According to rev-vdW-DF2, the reaction SiH2CH3* → SiHCH3* + H* on Ru/Si-terminated CsCl-type RuSi(110) has a stretched Si-H bond length in the TS geometry (bond breaking) of 3.38 Å, an imaginary frequency of the transition state (magnitude, rigid slab) of 487 cm^-1, a q_ads(TS), net Bader charge of 0.17 e and a ΔZPE‡ (forward) of -0.11 eV. According to harmonic transition-state theory on r2SCAN+rVV10//rev-vdW-DF2, the reaction Ru(PF3)* → Ru* + PF3* on Ru(0001) precovered with 9.8 O per nm² (1.02 nm² cell) (remark: the same calculation in rev-vdW-DF2 missed its lab check on clean surfaces' barriers; the barrier may be too high, as the path starts above the reactants' lowest state; the saddle has no imaginary mode on a rigid slab) has a decadic logarithm of the forward rate coefficient in s⁻¹ at 200 °C of 2.1, a decadic logarithm of the forward rate coefficient in s⁻¹ at 300 °C of 3.8 and a decadic logarithm of the forward rate coefficient in s⁻¹ at 400 °C of 5.1. At the PBE0-D3(BJ) on r2SCAN+rVV10 geometries level, one H2O molecule in amorphous SiO2 of low density (at one cell's bottleneck, centred 3.02 Å from the nearest atom of the undisturbed glass, closest contact H to O 2.19 Å) (remark: not checked against measurements; the glass is a bond-switching model; what the saddle joins is unconfirmed; a lower path may be missing; the top is approximate, as no saddle converged) shows a permeation barrier (highest point on the lowest-barrier path through the glass, relative to the free gas) of -0.26 eV and an energy barrier for diffusion along the easiest path through the glass (highest point minus lowest-energy site) of 0.13 eV. At the r2SCAN ΔSCF level, an O atom (neighbours Zn at 2.04 Å (which has 4 O), In at 2.11 Å (5 O), In at 2.15 Å (6 O), In at 2.20 Å (5 O)) in amorphous InGaZnO4 of low density (4.75 g/cm³) (defect-free, quenched sample 5) (remark: not checked against measurements; a learned potential made the glass) shows a ΔBE(O 1s) relative to the O mean in the defect-free film of -0.28 eV. According to transition-state theory on r2SCAN+rVV10, the reaction HfCl4 → HfCl3* + Cl* at a full inhibitor layer of butanoic acid (bound by nPrCOOH → C4H7O* + O* + ½ H2; 4.0 per nm²) on bare tungsten(110) (cell footprint 1.48 nm², gas pressure set to 10 Pa) (remark: not checked against measurements; a lower path may exist; from a constrained structure, not a true saddle; the inhibitors move aside, over an unknown barrier; the product can fall back, so it assumes a further step that takes 1 s; the top may be a constrained point on the way into the layer; with estimated vibrations) has a log10 of the net rate per site in s⁻¹ at 150 °C, ignoring competing reactions of -2.9, a log10 of the net rate per site in s⁻¹ at 250 °C, ignoring competing reactions of -3.9 and a log10 of the net rate per site in s⁻¹ at 350 °C, ignoring competing reactions of -5.5. According to r2SCAN-D4//ωB97X-D3(BJ), gaseous GeH2MeCl (name: chloro(methyl)germane) (remark: not checked against measurements; the ion is at best metastable; a dipole-bound anion wouldn't show in this basis) has an adiabatic electron affinity Eea of 0.10 eV. According to LAK + defect scattering theory, Cl on the Al site in Al3Hf (#139) (Al site, Wyckoff position 4d, Al3Ti-type (D0_22)) (remark: not checked against measurements) has an orientationally averaged specific residual resistivity (dilute limit) of 18.0 μΩ cm per at.%. According to transition-state theory on r2SCAN+rVV10 (no better than guessing on published processes), the initial uptake of tetrakis(dimethylamido)hafnium after the inhibitor (dimethylamino)trimethylsilane (100 Pa; a layer with a one-molecule gap in each cell wherever it stays) on clean cobalt (0001) versus OH-terminated amorphous HfO2 (6.7 OH/nm²) (p_precursor = 10 Pa) (remark: this method missed its lab check on sticking probabilities; first steps on ideal surfaces, not a film's selectivity; one patch of a glass that a learned potential made; the limits are for a further step that takes 1 s or no time; this approach missed its lab check on selectivity; uptake on Co(0001) may be too high; uptake on HfO2 is rough) has a lower limit of log10 of the uptake-rate ratio Co(0001)/HfO2 at 250 °C of -4.9 and an upper bound on log10 of the uptake-rate ratio, Co(0001) to HfO2, at 250 °C of 0.0. At the a collision-limit estimate on r2SCAN-D4//PBE0-D3(BJ) level, the gas-phase reaction TaF5(PMe3) → TaF5 + PMe3 (remark: not checked against measurements) shows a log10(k∞,max/s⁻¹) at 200 °C of 4.1, a log10(k∞,max/s⁻¹) at 300 °C of 6.4 and a log10(k∞,max/s⁻¹) at 400 °C of 8.0. At the RPBE ΔSCF on r2SCAN+rVV10 geometries level, a Cl atom (bonded to Ta; Cl-Ta 2.30 Å) of intact adsorbed TaCl5 on Mo(110)-(2×1)-O (θ = 1/2, 3-fold hollow sites) (coverage 0.89 × 10¹⁴ cm⁻²) (remark: not checked against measurements; at best metastable, as a reacted form is lower; a charge-transfer final state, so the main line may lie higher) shows a Cl 2p3/2 XPS chemical shift from Cl in the 2.27 Å Cl–Ta bond of gas-phase TaCl5 (work function of the adsorbate-free surface added) of -2.49 eV. According to PBE0-D3(BJ), the gas-phase reaction SbI3 + HF → SbFI2 + HI has an imaginary frequency of the transition state (absolute value) of 496 cm^-1, a TS F-H bond distance (cleaving bond) of 1.172 Å, a TS Sb-I bond distance (cleaving bond) of 3.270 Å, a r‡(I···H), forming of 1.872 Å and a r‡(Sb···F), forming of 2.105 Å. At the scalar-relativistic CCSD(T) level, an isolated pair of neutral P and Kr atoms (lowest electronic state found, spin-unrestricted) (remark: unlike r2SCAN's) shows a twice the total spin projection (2S_z) at 0.9 Å of 1. According to r2SCAN+rVV10, the α-Al2O3(0001)-supported Al_3 cluster (bare support) (lowest-energy structure lying parallel to the surface) (remark: the flat form isn't level) has a minimum Al–Al distance within the cluster of 2.47 Å, a nearest-neighbour distance to surface O of 1.85 Å, a total Hirshfeld spin moment of the cluster of 0.9 μ_B and a cluster–support adhesion energy, E_adh (gas-phase cluster fixed in the adsorbed geometry as reference, positive for binding) of 4.70 eV. According to PBEsol, La2Rh2In (#127) (geometry optimized at the r²SCAN level) has a ρλ along the a axis at constant λ of 30.7 ×10⁻¹⁶ Ω m², a product of bulk resistivity and electron mean free path for current along c, with constant mean free path of 16.2 ×10⁻¹⁶ Ω m² and a resistivity-mean free path product ρλ in the constant-λ approximation (from the orientationally averaged conductivity) of 23.6 ×10⁻¹⁶ Ω m². At the optB88-vdW//rev-vdW-DF2 level, the reaction Co(EtCp)2(g) + 2 SiH3N(CH3)2(g) → CoSi2(s) + 2 cyclo[C(CHCH3)CHCHCHCH](g) + 2 HN(CH3)2(g) + 3 H2(g) (remark: this method missed its lab check, putting depositions too far uphill) shows an electronic contribution to the reaction energy of 1.08 eV, a ΔG at 200 °C with each gas at 1 bar of -1.62 eV, a ΔG at 300 °C with each gas at 1 bar of -2.13 eV and a ΔG at 400 °C with each gas at 1 bar of -2.65 eV. At the RPBE + harmonic transition-state theory on rescaled rev-vdW-DF2 geometries and vibrations level, outward diffusion of H at the stepped Ir(211) surface (the most weakly bound atom of an adsorbed layer of 9.6 H atoms/nm² (7 per cell), with the others left on the surface, from its most stable site up to 2.15 Å deep to that on the surface, no tunneling) (remark: not checked against measurements) shows a decimal logarithm of the rate constant k in reciprocal seconds at 200 °C of 12.3, a decimal logarithm of the rate constant k in reciprocal seconds at 300 °C of 12.5 and a decimal logarithm of the rate constant k in reciprocal seconds at 400 °C of 12.6. According to rev-vdW-DF2, the reaction SiCl* → Cl* + Si* on Si-terminated ZrSi2(021) (axes c < a < b) has a stretched Si-Cl bond length in the TS geometry (bond breaking) of 2.58 Å, an imaginary frequency of the transition state (magnitude, rigid slab) of 115 cm^-1, a q_ads(TS), net Bader charge of -0.46 e and a ΔZPE‡ (forward) of -0.02 eV. According to CCSD(T)//PBE0-D3(BJ), the gas-phase reaction Ta((CH3)3CN)(N(CH3)2)3 → Ta((CH3)3CN)(CH3NCH2)(N(CH3)2) + HN(CH3)2 (remark: not checked against measurements) has a reaction enthalpy at 298 K of 263.9 kJ mol⁻¹. At the PBEsol level, cadmium-doped HfO2 in the polar Pca2_1 phase, Cd on 6.25% of cation sites with compensating V_O on 3.12% of O sites (σ = 0, single SQS configuration, Hf30Cd2O62) (remark: not checked against measurements) shows a lattice parameter a of 5.232 Å, a lattice parameter b of 5.015 Å and a unit-cell edge c of 5.081 Å. At the rev-vdW-DF2 level, HF adsorbed on Si-terminated tetragonal WSi2(112) (remark: this method missed its lab check on binding energies) shows a ΔG_ads (harmonic approximation, 200 °C, 10 Pa) of 0.68 eV, a ΔG_ads (harmonic approximation, 300 °C, 10 Pa) of 0.87 eV and a ΔG_ads (harmonic approximation, 400 °C, 10 Pa) of 1.05 eV. According to HSE06, F on the P site in zincblende AlP (atoms exchanged with reservoirs of the pure elements) (remark: not checked against measurements) has a formation energy for EF in the middle of the band gap of -0.84 eV, a q minimizing the formation energy E_f(q) at EF = Eg/2 above the VBM of 2 e, a charge-state +2 formation energy (EF at the VB maximum) of -3.12 eV and a charge-state 0 formation energy (EF at the VB maximum) of -0.75 eV. At the r2SCAN molecular dynamics level, one impact of a neutral 15 eV Ar atom on bare monoclinic HfO2(-111) (incident along the normal, aimed at a point 0.1 Å from the middle of the widest gap between the top atoms, on a line that passes 0.30 Å from O 2.0 Å below the top and 1.78 Å from Hf 1.5 Å below the top, slab at 0 K) (remark: one trajectory, not a mean) shows a largest depth attained by Ar along the inward normal from the uppermost host atom (negative above it) of 0.61 Å, a projectile–Hf d_min over the whole run of 2.04 Å, a projectile–O d_min over the whole run of 1.86 Å, a maximum O recoil energy in the slab of 1.68 eV and a maximum Hf recoil energy in the slab of 1.12 eV. According to ωB97X-D3(BJ), the gas-phase ligand exchange ScBr3 + AlH(CH3)2 → ScHBr2 + Al(CH3)2Br has a 298 K reaction entropy at 1 bar of 14.4 J/(mol K) and a zero-point energy correction to the reaction enthalpy of -2.0 kJ mol⁻¹. At the r2SCAN-D4//PBE0-D3(BJ) level, the gas-phase reaction V(NEtMe)4 → VH(NEtMe)3 + MeN=CHMe (remark: not checked against measurements) shows a one-step activation enthalpy at 298 K of 192.3 kJ mol⁻¹. According to r2SCAN, La-doped m-HfO2 (P21/c), 6.25 cat% La, with 1.56% compensating O vacancies (+1% biaxial strain relative to the polar phase's (001) plane, lowest-energy orientation for this phase, one Hf30La2O63 SQS cell) (remark: not checked against measurements) has a shortest lattice parameter of the pseudocubic cell of 5.107 Å, an intermediate pseudocubic lattice constant of 5.259 Å and a maximum pseudocubic lattice parameter of 5.334 Å. According to transition-state theory on optB88-vdW//r2SCAN+rVV10, the reaction PhPO3H2 → C6H6O3P* + H* (by O-H scission; PhPO3H2 = phenylphosphonic acid) on bare copper(111) (cell footprint 0.88 nm², gas pressure set to 10 Pa) (remark: r2SCAN+rVV10 missed its lab check on sticking probabilities; assumes that the H is carried off) has a log10 of the net rate per site in s⁻¹ at 150 °C, ignoring competing reactions of 4.3, a log10 of the net rate per site in s⁻¹ at 250 °C, ignoring competing reactions of 4.3, a log10 of the net rate per site in s⁻¹ at 350 °C, ignoring competing reactions of 4.2 and a log10 of the net rate per site in s⁻¹ at 450 °C, ignoring competing reactions of 4.0. According to CCSD(T)//ωB97X-D3(BJ), the Mo⁺ + C2H4 + 2e⁻ product channel in the electron ionization of gas-phase Mo(C2H4) (remark: not checked against measurements) has a 0 K thermochemical threshold energy of 7.80 eV. According to optB88-vdW//r2SCAN+rVV10, the reaction [C4H9S]* + HfCl4 → Cl* + [C4H9S]HfCl3 at a full inhibitor layer of butanethiol (bound by BuSH + OH* → C4H9S* + H2O; 3.1 per nm²) on amorphous Ta2O5 surface with an OH density of 4.7 nm⁻² (in-plane cell area 1.27 nm²) (remark: not checked against measurements; in the adsorbed product the ligand only bridges to the surface; one patch of a glass that a learned potential made; the slab has a lower form) has a reaction energy with the products still adsorbed, referenced to the separated reactants of -0.97 eV. At the HSE06-D3(BJ)//r2SCAN+rVV10 level, the etch step (*Si)2(*SiH)Si(OH) + H2O(g) + H2O(g) → (*Si)2Si(OH)2 + *SiH2 + H2O(g) (H2O breaking the Si-Si dimer bond, with a second H2O as the proton's relay) on Si(100)-(2×1), with one OH and one H on each dimer, and every OH on the same side of the row (1.18 nm² cell) (remark: r2SCAN+rVV10 missed its lab check on barriers; a higher saddle may lie on the way) shows an Ea from the adsorbed state of 1.72 eV, an energy of the transition state relative to the isolated reactants of 0.38 eV and a reverse reaction barrier with the products still adsorbed of 1.58 eV. At the rev-vdW-DF2 on r2SCAN+rVV10 geometries level, one Xe atom in sp²-bonded a-BN (site of lowest insertion energy in one supercell, nearest atom of the unperturbed glass 3.09 Å from its center, tightest contact Xe–B 3.20 Å) (remark: not checked against measurements; the glass is a bond-switching model) shows an insertion energy (from the gas phase, negative when bound) of -0.17 eV. According to ωB97M-V/C-PCM//B3LYP-D4, HF2⁻-induced rupture of the Si–O linkage of Si(OH)3-OH in aqueous medium (microsolvated by 3 extra waters, 1 mol/L etchant, associative route) (remark: this method missed its lab check; the change with temperature is unreliable) has a common logarithm of the transition-state theory (TST) rate per bond per second in 1 molar etchant at 80 °C of 3.5. According to HSE06-D3(BJ)//r2SCAN+rVV10, the ligand transfer O* + SO2Cl2 → O-SO2Cl* + Cl*, which hands Cl to a top Cu atom (originally bonded to 1 O) on adsorbate-free Cu2O(111) (1.24 nm² slab cell) (remark: not checked against measurements) has a ΔE_rxn (separated reactants → product) of -2.82 eV.